Within HSE06, Rb₅SiO₄(OH) in C2/m is found to have a high-frequency dielectric constant of 2.52, a refractive index of 1.59, a birefringence δ of 0.008, a normal-incidence reflectivity from ε_∞ of 0.051 and an electronic polarizability of 18.3 Å³ per formula unit. HfV₂O₆ in Cm was studied in r²SCAN+U and HSE06, where its high-frequency dielectric constant equals 5.09, its ionic dielectric constant ε_ion equals 20.9, its refractive index equals 2.26, its birefringence δ equals 0.151, its normal-incidence reflectivity from ε_∞ equals 0.149 and its electronic polarizability equals 13.9 Å³ per formula unit. La₃VO₅(OH)₃ in P2₁/m was studied in HSE06, where its high-frequency dielectric constant equals 3.66, its refractive index equals 1.91, its birefringence δ equals 0.032, its normal-incidence reflectivity from ε_∞ equals 0.098 and its electronic polarizability equals 21.1 Å³ per formula unit. Within r2SCAN, K₂SrCr₂O₈ in R3̄m (remark: has imaginary modes) is found to have a high-frequency dielectric constant of 3.05, a refractive index of 1.75, a birefringence δ of 0.076, a normal-incidence reflectivity from ε_∞ of 0.074, an electronic polarizability of 18.8 Å³ per formula unit and a highest polar LO phonon frequency of 1011 1/cm.